With MS-PBEl, we obtain for IrCoGe2 (Pmn21) (-2% uniaxial strain along [010]) a density of states within about 0.2 eV of the Fermi level of 0.678 states/eV per atom.
With HSE06, we obtain for MnCo2Pb3 (Cmmm) a volume of 21.8 Å³ per atom.
Calculations on MoVN2 (Amm2) with optB86b-vdW yield a calculated band gap of 0.00 eV.
Calculations on ordered AlP0.4As0.6 (Imm2) with r2SCAN+D3(BJ) (remark: doubtful: it includes the strain energy of another functional's geometry) yield a formation energy of -0.65 eV per atom.
With r2SCAN, we obtain for Li2MgSiSSe3 (Cm) (remark: doubtful) a hole mass (harmonic mean over directions) of 1.076 m_e.
Calculations on Al2NbTi3C2 (P3m1) with HSE06 yield a calculated band gap of 0.00 eV.
With WC, we obtain for defect stannite zinc gallium selenide (I-42m) a formation energy of -0.62 eV per atom.
With PBEsol, we obtain for Y3CuZn2 (P-3m1) a calculated band gap of 0.00 eV.
Calculations on TiCu2Ag2Se4 (I-42m) with HSE06 yield a density of 5.681 g/cm³, a mean distance to the nearest neighbour of 2.474 Å, a lattice constant a of 5.793 Å, a lattice constant c of 12.31 Å and a mean distance from the Se site to its 5 nearest neighbours of 2.537 Å.
With vdW-DF2, we obtain for yttrium(III) sulfide (Fddd) (on the lattice of Sc2S3) a calculated smallest direct gap of 1.164 eV. As measured, unstrained Y2S3 (monoclinic, P21/m) has a band gap of 2.58 eV.
Calculations on V2Ti (Fd-3m) with PBEsol yield a density of states within about 0.2 eV of the Fermi level of 2.589 states/eV per atom, an elastic constant C11 of 155.9 GPa, an elastic constant C12 of 160.4 GPa and an elastic constant C44 of -4.08 GPa.
With optB88-vdW, we obtain for TlGe2Sb (I-42d) a density of states within about 0.2 eV of the Fermi level of 0.129 states/eV per atom.